Relaxed structures from a DFT study of interstitial O near the interface of amorphous Al2O3 on amorphous InGa3Zn2O8

They can include metastable forms and reference structures, such as a clean host or a free molecule. Learned potentials proposed many of the starting structures, and made any amorphous part.

A periodic cell (Al52Ga30In10O159Zn20, charge -2), relaxed in r2SCAN:
271
Lattice="11 0 0 0 11 0 0 0 25.3497" pbc="T T T"
Ga 8.377 3.889 0.24
O 7.88 9.357 0.241
O 0.296 9.886 0.281
In 2.516 3.877 0.464
Zn 7.622 0.331 0.712
Zn 3.615 0.65 0.691
O 5.62 7.176 0.755
Ga 9.603 9.057 0.942
Ga 5.544 5.212 0.979
Ga 3.435 7.326 1.017
O 5.784 3.163 1.214
O 8.971 5.44 1.171
O 3.688 5.453 1.152
O 1.514 7.707 1.202
In 0.005 6.157 1.272
O 9.006 2.794 1.605
O 3 2.258 1.696
Zn 10.949 2.825 1.724
O 3.317 10.047 1.704
O 0.371 0.943 1.792
Zn 1.453 9.717 1.908
O 6.302 0.327 2.148
O 9.027 10.538 2.126
O 0.822 4.42 2.337
O 9.895 7.765 2.341
Ga 6.07 2.064 2.628
O 6.024 5.468 2.806
Zn 8.325 6.345 2.802
O 3.942 7.774 2.791
O 7.295 7.953 3.081
Ga 10.306 0.334 3.227
Zn 8.76 3.606 3.312
Ga 5.649 7.255 3.327
Ga 3.872 9.782 3.437
In 7.325 9.98 3.428
Ga 2.863 1.975 3.486
O 0.422 9.79 3.623
O 7.351 2.382 3.908
O 4.69 2.476 3.89
O 1.002 6.672 3.873
Zn 4.835 4.522 3.962
Ga 10.769 8.024 3.963
O 2.9 0.282 4.098
Ga 1.322 4.749 4.102
O 10.048 1.841 4.332
O 8.739 5.181 4.329
O 5.472 9.68 4.321
Zn 2.845 7.09 4.388
O 1.803 2.901 4.614
O 3.147 5.17 4.671
O 8.74 10.628 4.866
O 3.049 8.869 5.06
Ga 8.323 1.463 5.23
O 5.226 7.141 5.159
Zn 1.693 10.285 5.161
Ga 5.48 2.349 5.626
O 5.947 4.158 5.637
O 10.059 7.917 5.625
O 0.54 4.658 5.827
Zn 10.72 2.876 6.006
Ga 4.796 8.819 5.972
O 6.669 1.032 6.063
In 7.839 4.921 6.25
Zn 4.836 5.795 6.435
O 8.769 2.794 6.541
In 2.433 3.832 6.633
Zn 10.79 6.272 6.634
In 9.059 9.43 6.625
O 0.601 10.267 6.68
O 4.05 2.41 6.785
O 4.635 10.432 6.943
O 7.011 9.003 7.016
O 9.233 5.671 7.513
O 1.342 7.059 7.486
Ga 6.432 10.746 7.492
O 1.002 2.5 7.575
O 3.636 5.099 7.74
O 6.36 5.878 7.659
Zn 1.465 0.624 7.755
O 4.287 8.008 7.755
Ga 0.874 8.756 7.793
O 8.572 0.069 7.985
Ga 4.449 1.911 8.514
In 8.113 2.188 8.536
O 10.104 8.896 8.492
Ga 3.917 9.782 8.586
O 6.157 1.223 8.678
Zn 2.938 6.723 8.685
In 6.238 7.725 8.741
O 3.184 0.661 8.867
O 2.116 9.416 8.925
Ga 5.561 4.76 9.056
O 7.257 3.973 9.224
Zn 9.001 5.04 9.322
O 0.191 0.647 9.424
O 5.661 9.713 9.419
Ga 0.582 2.658 9.555
O 9.783 3.126 9.551
Ga 9.578 10.768 9.63
O 4.535 3.278 9.734
O 1.791 4.062 9.839
O 4.957 6.281 9.946
O 7.869 7.239 9.944
Ga 9.587 7.844 9.953
O 10.327 6.234 10.28
Zn 1.858 10.957 10.304
Zn 6.443 0.161 10.503
O 8.311 0.949 10.45
O 2.365 7.098 10.683
O 9.783 9.426 10.992
O 1.764 1.84 11.069
Ga 3.179 3.274 11.052
In 1.027 5.473 11.205
O 3.076 9.95 11.354
In 9.065 2.602 11.65
Zn 7.705 6.317 11.716
Ga 4.276 6.51 11.693
O 10.896 3.647 11.939
O 5.609 0.72 12.048
O 3.304 4.923 12.02
Ga 2.243 8.48 11.984
O 8.174 4.514 12.125
O 5.977 7.016 12.33
Zn 3.731 0.386 12.504
O 3.85 2.416 12.631
O 10.211 1.152 12.832
Ga 1 1.608 12.773
Ga 9.793 9.107 12.85
O 8.473 7.808 12.961
O 0.63 8.404 13.008
O 3.471 7.6 13.058
Ga 5.885 2.07 13.237
O 0.632 5.704 13.301
O 1.92 0.149 13.449
Ga 6.698 8.244 13.52
O 7.904 2.197 13.562
Al 10.989 4.123 13.633
O 5.947 3.861 13.704
Zn 3.945 4.109 13.692
Al 7.773 4.114 13.812
O 6.649 9.998 13.82
O 1.207 2.911 14.046
Al 0.713 7.12 14.279
O 9.679 10.073 14.412
Ga 9.354 1.025 14.548
O 9.514 4.084 14.592
O 7.494 5.654 14.785
Al 3.725 7.548 14.863
O 5.457 1.437 15.039
O 4.151 5.73 15.022
O 5.735 7.624 15.084
O 3.328 9.377 15.095
Al 1.967 10.547 15.085
Al 6.449 10.941 15.238
O 2.064 6.861 15.324
O 10.325 7.34 15.309
O 3.219 3.47 15.567
Al 5.848 5.779 15.561
Al 8.77 6.538 15.707
Al 1.452 2.572 15.817
O 8.037 0.45 15.889
O 10.513 1.949 15.893
Al 2.547 5.179 15.893
Al 9.933 9.051 15.904
O 2.269 0.998 16.031
O 0.662 9.718 16.027
Al 4.766 2.739 16.124
O 8.266 8.253 16.092
O 0.833 4.329 16.163
Al 9.86 3.628 16.383
O 5.814 4.152 16.479
O 5.741 9.885 16.472
Al 6.569 8.263 16.689
Al 4.072 9.464 16.706
O 9.025 5.244 16.932
O 8.134 2.936 16.956
O 4.082 7.747 17.008
O 6.693 6.404 17.161
Al 7.34 4.483 17.342
Al 8.032 1.271 17.457
O 4.374 1.973 17.64
O 2.683 5.377 17.64
O 2.934 10.262 17.675
O 1.597 2.564 17.819
Al 1.173 9.677 17.754
Al 2.74 1.083 17.907
Al 2.933 7.052 18.148
O 10.245 9.16 18.122
O 10.357 3.508 18.23
Al 1.219 4.394 18.208
O 1.462 8.019 18.238
O 6.61 0.668 18.328
O 6.883 8.592 18.425
O 9.412 0.862 18.498
O 0.935 0.233 18.615
Al 10.987 1.851 18.559
O 0.175 5.793 18.585
Al 9.524 5.107 18.946
Al 7.301 6.891 18.892
Al 10.809 7.493 18.951
O 7.569 4.828 19.075
O 9.045 6.92 19.099
Al 5.21 1.61 19.193
Al 6.454 10.116 19.352
Al 9.527 10.29 19.351
O 3.479 0.994 19.674
O 4.817 9.402 19.692
O 3.527 6.869 19.787
O 1.928 4.288 20.033
O 6.035 2.967 20.12
O 6.035 6.495 20.087
O 8.023 10.076 20.226
O 0.527 1.918 20.284
Al 1.048 0.175 20.493
Al 6.232 4.755 20.509
O 5.802 0.522 20.624
O 2.191 9.78 20.614
O 9.851 4.741 20.674
O 0.26 7.543 20.677
Al 4.979 7.871 20.66
Al 3.86 10.535 20.676
Al 2.999 5.519 20.776
O 10.496 10.355 20.799
Al 1.383 3.08 21.22
O 4.431 4.641 21.379
Al 6.639 1.883 21.468
Al 0.114 5.864 21.512
Al 1.816 8.171 21.534
O 6.315 8.584 21.682
O 1.87 6.264 21.912
O 3.667 8.207 21.917
Al 7.685 9.57 21.896
O 8.325 2.359 21.98
O 7.266 4.903 22.034
Al 8.965 4.246 22.154
O 1.089 0.408 22.3
O 2.756 2.479 22.252
O 0.476 3.988 22.399
O 4.003 10.957 22.49
Al 10.707 10.181 22.609
Al 4.197 3.435 22.665
O 9.175 9.058 22.731
O 5.7 2.507 22.843
O 9.857 6.055 22.763
O 7.189 0.088 22.873
O 0.899 8.83 23.05
Al 2.564 0.851 23.054
Al 8.511 1.348 23.455
Al 6.653 5.765 23.465
O 5.075 6.377 23.469
Al 4.293 7.904 23.504
Al 5.46 10.793 23.533
Al 9.318 7.48 23.566
O 10.014 0.472 23.895
O 9.324 3.792 23.951
Al 0.093 3.957 24.081
O 7.654 7.107 24.07
O 5.446 9.143 24.19
O 4.09 3.494 24.433
O 2.162 0.567 24.713
O 2.958 8.001 24.651
Al 5.752 2.603 24.771
O 6.699 4.572 24.845
Al 1.135 8.378 24.792
O 5.163 0.877 24.888
O 7.587 1.921 24.866
O 0.979 5.15 25.013
O 10.345 7.691 25.002
O 0.549 2.583 25.103
Al 6.652 8.193 25.098
Al 0.449 0.74 25.252

A periodic cell (Al52Ga30In10O159Zn20, charge -2), relaxed in r2SCAN:
271
Lattice="11 0 0 0 11 0 0 0 25.3497" pbc="T T T"
Ga 8.377 3.891 0.241
O 7.878 9.354 0.243
O 0.295 9.886 0.284
In 2.52 3.876 0.454
Zn 7.613 0.329 0.71
Zn 3.614 0.65 0.687
O 5.627 7.176 0.765
Ga 9.6 9.058 0.943
Ga 5.545 5.212 0.978
Ga 3.429 7.324 1.02
O 5.78 3.164 1.213
O 8.966 5.442 1.176
O 3.688 5.453 1.152
O 1.511 7.707 1.205
In 0 6.158 1.27
O 9.005 2.797 1.608
O 2.997 2.26 1.692
Zn 10.949 2.829 1.721
O 3.311 10.052 1.705
O 0.369 0.945 1.792
Zn 1.448 9.717 1.912
O 6.296 0.331 2.148
O 9.022 10.539 2.125
O 0.813 4.426 2.342
O 9.891 7.767 2.343
Ga 6.062 2.068 2.629
O 6.018 5.465 2.809
Zn 8.322 6.347 2.806
O 3.936 7.776 2.791
O 7.292 7.953 3.094
Ga 10.299 0.339 3.223
Zn 8.755 3.608 3.313
Ga 5.643 7.254 3.321
Ga 3.865 9.789 3.437
In 7.317 9.982 3.424
Ga 2.854 1.981 3.482
O 0.413 9.793 3.624
O 7.341 2.388 3.911
O 4.681 2.482 3.89
O 0.996 6.678 3.881
Zn 4.824 4.527 3.963
Ga 10.761 8.028 3.967
O 2.892 0.289 4.097
Ga 1.312 4.756 4.105
O 10.037 1.843 4.331
O 8.731 5.182 4.335
O 5.464 9.69 4.322
Zn 2.839 7.096 4.391
O 1.795 2.906 4.612
O 3.138 5.176 4.681
O 8.724 10.632 4.867
O 3.042 8.878 5.059
Ga 8.31 1.466 5.232
O 5.216 7.147 5.156
Zn 1.684 10.293 5.158
Ga 5.465 2.355 5.627
O 5.931 4.164 5.644
O 10.048 7.92 5.63
O 0.528 4.659 5.83
Zn 10.708 2.874 5.994
Ga 4.791 8.827 5.97
O 6.655 1.042 6.07
In 7.824 4.92 6.252
Zn 4.816 5.807 6.435
O 8.756 2.797 6.542
In 2.42 3.834 6.635
Zn 10.767 6.267 6.641
In 9.04 9.433 6.621
O 0.585 10.277 6.673
O 4.037 2.413 6.79
O 4.622 10.439 6.944
O 6.991 9.01 7.013
O 9.212 5.667 7.524
O 1.323 7.061 7.479
Ga 6.418 10.753 7.497
O 0.983 2.491 7.561
O 3.624 5.103 7.748
O 6.34 5.889 7.664
Zn 1.468 0.618 7.753
O 4.27 8.01 7.752
Ga 0.858 8.76 7.776
O 8.563 0.075 7.975
Ga 4.441 1.908 8.517
In 8.089 2.188 8.534
O 10.094 8.914 8.495
Ga 3.903 9.784 8.581
O 6.145 1.222 8.688
Zn 2.908 6.728 8.692
In 6.219 7.737 8.738
O 3.171 0.666 8.875
O 2.098 9.431 8.902
Ga 5.527 4.771 9.045
O 7.221 3.972 9.228
Zn 8.958 5.047 9.34
O 0.179 0.668 9.438
O 5.638 9.716 9.426
Ga 0.543 2.652 9.525
O 9.747 3.128 9.561
Ga 9.568 10.762 9.62
O 4.511 3.283 9.733
O 1.738 4.049 9.825
O 7.862 7.29 9.931
O 4.921 6.287 9.952
Ga 9.594 7.857 9.962
O 10.302 6.231 10.281
Zn 1.837 10.948 10.304
O 8.299 0.924 10.449
Zn 6.418 0.156 10.539
O 2.288 7.094 10.666
Ga 3.143 3.281 11.018
O 9.829 9.439 11.002
O 1.794 1.827 11.095
In 0.986 5.456 11.223
O 3.006 9.92 11.37
In 9.01 2.601 11.644
Zn 7.708 6.378 11.699
Ga 4.255 6.499 11.701
O 5.511 0.739 12.031
O 10.906 3.565 11.964
O 3.206 4.932 11.987
Ga 2.182 8.444 11.99
O 8.251 4.611 12.089
O 5.958 6.989 12.346
Zn 3.688 0.359 12.505
O 3.889 2.488 12.637
Ga 0.953 1.64 12.765
O 10.148 1.192 12.949
O 8.443 7.857 12.924
Ga 9.788 9.106 12.865
O 3.439 7.585 13.043
O 0.591 8.367 13.047
Ga 5.776 2.19 13.177
O 7.659 2.347 13.306
O 0.554 5.679 13.336
O 1.888 0.179 13.453
Ga 6.681 8.25 13.525
Zn 3.684 4.097 13.705
Al 10.961 4.077 13.658
Al 7.804 4.152 13.744
O 5.876 4.131 13.784
O 6.634 10.013 13.767
O 1.232 2.91 14.069
Al 0.63 7.09 14.338
O 9.734 10.03 14.463
O 9.486 3.881 14.584
Ga 9.545 0.913 14.702
O 7.601 5.661 14.76
O 4.034 5.71 14.95
Al 3.697 7.53 14.852
O 5.466 1.509 15.002
O 5.721 7.512 15.032
Al 5.813 5.515 15.072
O 3.323 9.369 15.073
Al 1.971 10.546 15.08
Al 6.454 10.981 15.171
O 2.017 6.889 15.354
O 10.27 7.31 15.409
O 3.205 3.471 15.611
O 8.044 0.533 15.829
Al 1.49 2.571 15.853
Al 2.502 5.2 15.916
Al 8.648 6.593 15.888
O 2.306 0.989 16.032
O 10.588 1.903 16.004
Al 9.943 9.02 15.983
O 0.685 9.72 16.041
Al 4.779 2.77 16.135
O 8.225 8.358 16.079
O 0.823 4.322 16.166
Al 9.854 3.609 16.407
O 5.804 4.216 16.436
O 5.749 9.881 16.385
Al 6.514 8.211 16.662
Al 4.088 9.476 16.672
O 9.085 5.208 16.948
O 8.113 2.956 16.978
O 4.125 7.758 17.003
O 6.94 6.442 17.155
Al 7.328 4.552 17.312
Al 8.018 1.288 17.452
O 4.402 1.99 17.643
O 2.682 5.385 17.653
O 2.971 10.259 17.678
O 1.63 2.561 17.826
Al 1.215 9.673 17.754
Al 2.774 1.082 17.909
Al 2.97 7.058 18.148
O 10.25 9.146 18.094
O 10.378 3.489 18.246
Al 1.23 4.382 18.238
O 1.489 8.017 18.245
O 6.606 0.653 18.305
O 6.848 8.607 18.405
O 9.408 0.839 18.473
Al 10.998 1.828 18.53
O 0.949 0.22 18.608
O 0.192 5.78 18.611
Al 9.527 5.092 18.939
Al 7.339 6.932 18.893
Al 10.837 7.482 18.952
O 7.583 4.819 19.074
O 9.077 6.931 19.104
Al 5.229 1.613 19.196
Al 6.454 10.115 19.342
Al 9.525 10.274 19.336
O 3.502 0.992 19.669
O 4.825 9.403 19.714
O 3.55 6.863 19.79
O 1.944 4.275 20.04
O 6.046 2.971 20.12
O 6.061 6.507 20.074
O 8.025 10.049 20.215
O 0.534 1.908 20.267
Al 1.045 0.169 20.488
Al 6.267 4.763 20.488
O 5.832 0.528 20.619
O 2.194 9.781 20.614
O 9.855 4.743 20.673
O 0.272 7.553 20.679
Al 4.993 7.867 20.666
Al 3.86 10.533 20.678
Al 3.011 5.513 20.776
O 10.495 10.348 20.787
Al 1.382 3.067 21.218
O 4.445 4.644 21.38
Al 6.65 1.893 21.466
Al 0.116 5.868 21.502
Al 1.823 8.169 21.538
O 6.32 8.57 21.703
O 1.873 6.257 21.905
O 3.67 8.202 21.921
Al 7.688 9.564 21.894
O 8.335 2.357 21.985
O 7.277 4.904 22.032
O 2.761 2.474 22.247
Al 8.976 4.245 22.155
O 1.088 0.407 22.294
O 0.47 3.972 22.398
O 4.008 10.957 22.487
Al 10.708 10.177 22.602
Al 4.204 3.433 22.657
O 9.181 9.055 22.728
O 5.706 2.504 22.843
O 9.87 6.057 22.763
O 7.197 0.079 22.878
Al 2.565 0.848 23.049
O 0.904 8.831 23.051
Al 8.512 1.339 23.456
Al 6.657 5.763 23.462
O 5.08 6.378 23.482
Al 4.295 7.903 23.508
Al 5.465 10.791 23.533
Al 9.322 7.478 23.565
O 10.018 0.469 23.893
O 9.325 3.8 23.957
Al 0.095 3.956 24.081
O 7.659 7.103 24.072
O 5.443 9.144 24.198
O 4.093 3.492 24.427
O 2.161 0.564 24.709
O 2.958 7.999 24.654
Al 5.755 2.603 24.768
O 6.7 4.569 24.844
Al 1.135 8.379 24.794
O 5.165 0.876 24.887
O 7.589 1.919 24.866
O 0.98 5.149 25.013
O 10.346 7.692 25.003
O 0.549 2.582 25.103
Al 6.653 8.188 25.097
Al 0.449 0.739 25.25

A periodic cell (Al52Ga30In10O159Zn20, charge -2), relaxed in r2SCAN:
271
Lattice="11 0 0 0 11 0 0 0 25.3497" pbc="T T T"
Ga 8.367 3.896 0.241
O 7.868 9.362 0.244
O 0.291 9.895 0.281
In 2.512 3.882 0.439
Zn 7.584 0.337 0.712
Zn 3.618 0.642 0.69
O 5.618 7.169 0.76
Ga 9.593 9.07 0.936
Ga 5.534 5.214 0.995
Ga 3.418 7.323 1.038
O 5.774 3.172 1.218
O 3.675 5.452 1.157
O 8.947 5.453 1.171
O 1.498 7.71 1.209
In 10.98 6.17 1.268
O 8.994 2.806 1.608
O 3.001 2.267 1.673
Zn 10.935 2.849 1.708
O 3.312 10.035 1.697
O 0.362 0.967 1.775
Zn 1.448 9.707 1.905
O 9.001 10.546 2.125
O 6.273 0.339 2.156
O 0.794 4.446 2.335
O 9.866 7.777 2.336
Ga 6.024 2.075 2.641
O 5.986 5.47 2.832
Zn 8.302 6.346 2.809
O 3.914 7.765 2.813
O 7.267 7.946 3.11
Ga 10.289 0.355 3.19
Zn 8.727 3.596 3.319
Ga 5.619 7.256 3.363
Ga 3.854 9.781 3.438
In 7.299 9.979 3.422
Ga 2.829 2.001 3.461
O 0.393 9.808 3.596
O 7.294 2.398 3.926
O 4.646 2.503 3.903
O 0.967 6.699 3.887
Zn 4.786 4.546 3.988
Ga 10.729 8.052 3.962
O 2.896 0.307 4.062
Ga 1.281 4.779 4.098
O 9.977 1.845 4.286
O 8.694 5.175 4.337
O 5.45 9.684 4.326
Zn 2.8 7.116 4.45
O 1.75 2.915 4.579
O 3.098 5.183 4.718
O 8.662 10.641 4.893
O 3.023 8.908 5.066
Zn 1.673 10.345 5.118
Ga 8.251 1.464 5.237
O 5.169 7.148 5.19
O 9.982 7.945 5.609
Ga 5.41 2.364 5.65
O 5.878 4.176 5.674
O 0.481 4.656 5.814
Zn 10.682 2.849 5.886
Ga 4.793 8.845 5.994
O 6.607 1.07 6.126
In 7.774 4.917 6.256
O 8.728 2.787 6.53
Zn 4.774 5.818 6.485
In 2.37 3.858 6.632
Zn 10.697 6.272 6.596
In 8.949 9.434 6.635
O 0.518 10.349 6.577
O 3.977 2.437 6.811
O 4.543 10.459 6.947
O 6.892 9.025 6.978
O 1.315 7.093 7.293
O 0.907 2.432 7.438
O 9.168 5.659 7.513
Ga 6.33 10.75 7.544
Ga 0.828 8.784 7.597
Zn 1.494 0.573 7.739
O 6.284 5.905 7.71
O 3.561 5.119 7.796
O 4.219 8.02 7.804
O 8.495 0.061 8.058
O 10.124 8.933 8.401
Ga 4.381 1.945 8.547
In 7.993 2.195 8.506
Zn 2.81 6.773 8.638
Ga 3.84 9.808 8.595
O 6.077 1.239 8.724
O 2.001 9.552 8.74
In 6.165 7.737 8.804
O 3.132 0.7 8.921
Ga 5.457 4.776 9.101
O 7.137 3.964 9.212
Ga 0.354 2.667 9.276
Zn 8.826 5.095 9.348
O 5.616 9.746 9.365
O 0.117 0.755 9.486
O 9.613 3.155 9.537
Ga 9.502 10.828 9.689
O 4.449 3.285 9.788
O 1.631 3.85 9.771
O 7.961 7.438 9.794
Ga 9.737 7.878 9.856
O 5.001 6.268 10.093
O 10.262 6.198 10.238
Zn 1.73 10.934 10.296
O 2.003 7.14 10.407
Zn 6.362 0.132 10.538
O 8.219 0.961 10.539
O 9.907 9.46 10.972
Ga 3.079 3.214 11.075
In 1.003 5.403 11.093
O 1.962 1.675 11.335
O 2.938 9.85 11.266
Zn 7.899 6.705 11.604
In 8.901 2.699 11.673
Ga 2.314 8.268 11.827
O 8.251 4.835 11.9
O 2.983 4.871 11.92
Ga 4.745 6.333 11.948
O 5.307 0.453 12.023
O 10.832 3.476 12.004
O 6.194 7.533 12.136
Zn 3.394 0.378 12.421
Ga 0.808 1.701 12.81
O 3.979 2.516 12.759
O 5.496 4.919 12.916
Ga 9.989 9.127 12.852
O 3.553 7.433 12.961
O 8.66 7.871 13.038
O 0.757 8.389 12.98
O 9.964 1.282 13.082
Ga 5.662 1.852 13.11
O 7.26 2.749 13.121
Al 7.167 4.539 13.23
O 0.587 5.718 13.166
O 1.688 0.169 13.498
Zn 3.728 4.234 13.649
Al 10.973 4.175 13.636
Ga 6.882 8.422 13.572
O 6.912 10.186 13.827
O 1.186 2.97 14.103
Al 0.777 7.079 14.194
O 9.843 9.964 14.513
O 7.422 5.604 14.659
Ga 9.661 0.801 14.843
O 9.69 4.435 14.773
Al 3.752 7.55 14.801
O 5.526 1.491 15.016
O 5.784 7.674 15.014
O 3.378 9.389 15.017
O 4.168 5.76 15.102
Al 1.978 10.532 15.091
Al 6.552 0.022 15.269
O 2.104 6.85 15.261
O 10.451 7.227 15.299
Al 8.971 6.209 15.433
O 3.25 3.498 15.571
Al 5.864 5.842 15.571
O 8.137 0.518 15.926
Al 1.529 2.61 15.859
O 2.321 1.004 16.02
O 10.612 1.973 16.016
Al 2.592 5.221 15.962
O 8.345 8.073 15.997
Al 10.018 8.853 15.981
Al 4.783 2.745 16.114
O 0.745 9.659 16.073
O 5.885 4.124 16.328
O 0.934 4.35 16.282
O 5.829 9.886 16.409
Al 9.905 3.677 16.45
Al 6.69 8.238 16.631
Al 4.148 9.471 16.632
O 8.183 2.947 17.014
O 9.002 5.261 16.984
O 4.094 7.773 16.98
O 6.626 6.384 17.164
Al 7.346 4.489 17.318
Al 8.082 1.302 17.524
O 4.431 1.984 17.633
O 3.025 10.262 17.641
O 2.75 5.413 17.701
Al 1.274 9.663 17.771
Al 2.797 1.075 17.905
O 1.668 2.554 17.853
O 10.254 9.115 18.095
Al 1.261 4.412 18.229
Al 3.003 7.092 18.18
O 6.643 0.657 18.317
O 10.404 3.512 18.265
O 1.507 8.018 18.29
O 6.949 8.6 18.371
O 9.467 0.842 18.518
Al 0.044 1.845 18.547
O 0.992 0.213 18.608
O 0.188 5.797 18.598
Al 7.317 6.885 18.872
Al 9.529 5.118 18.957
Al 10.827 7.484 18.973
O 7.551 4.834 19.067
O 9.054 6.92 19.148
Al 5.249 1.605 19.197
Al 6.492 10.097 19.331
Al 9.555 10.253 19.341
O 3.533 0.981 19.66
O 4.868 9.386 19.702
O 3.566 6.889 19.826
O 1.944 4.297 20.048
O 6.057 2.965 20.124
O 6.068 6.518 20.099
O 8.049 10.053 20.222
O 0.564 1.902 20.28
Al 1.075 0.162 20.491
Al 6.25 4.765 20.504
O 5.844 0.516 20.62
O 2.229 9.78 20.609
O 9.857 4.738 20.683
O 0.28 7.542 20.696
Al 5.01 7.871 20.698
Al 3.903 10.527 20.677
Al 3.019 5.526 20.786
O 10.53 10.328 20.785
Al 1.396 3.078 21.221
O 4.452 4.641 21.373
Al 6.656 1.883 21.475
Al 0.13 5.859 21.523
Al 1.839 8.171 21.543
O 6.331 8.591 21.724
O 1.891 6.266 21.925
O 3.683 8.228 21.94
Al 7.702 9.577 21.901
O 8.339 2.361 21.984
O 7.272 4.904 22.038
O 2.771 2.473 22.242
Al 8.966 4.246 22.157
O 1.105 0.398 22.296
O 0.492 3.99 22.4
O 4.027 10.966 22.487
Al 10.723 10.176 22.605
Al 4.21 3.432 22.656
O 9.191 9.061 22.733
O 5.711 2.506 22.845
O 9.873 6.052 22.775
O 7.206 0.091 22.881
Al 2.579 0.848 23.049
O 0.915 8.832 23.055
Al 8.522 1.355 23.463
Al 6.653 5.766 23.468
O 5.078 6.383 23.465
Al 4.293 7.907 23.528
Al 5.475 10.79 23.54
Al 9.32 7.479 23.564
O 10.029 0.481 23.888
O 9.323 3.792 23.954
Al 0.091 3.972 24.077
O 7.657 7.106 24.075
O 5.44 9.148 24.214
O 4.093 3.498 24.422
O 2.168 0.57 24.708
O 2.954 7.995 24.668
Al 5.754 2.612 24.771
O 6.691 4.57 24.846
Al 1.133 8.379 24.797
O 5.173 0.879 24.892
O 7.588 1.927 24.869
O 0.97 5.166 25.012
O 10.341 7.701 25.002
O 0.558 2.596 25.093
Al 6.65 8.187 25.104
Al 0.455 0.75 25.242
